Simulation summary

hcp-Ru/rock-salt-TiN/hcp-Ru stack with (0001) electrodes and an 15-atomic-layer, N-terminated TiN(111) barrier, written from the bottom layer up, lattice-matched with 9:7:9 surface cells, strains up to 1.6%, close-packed rows misoriented by 19° at the lower interface and 19° at the upper by r²SCAN (remark: an idealized interface) => net Bader charge per unit area of the lower Ru 4.6 e/nm², areal Bader charge density of the TiN -9.1 e/nm², σ_Bader(Ru, top) 4.6 e/nm²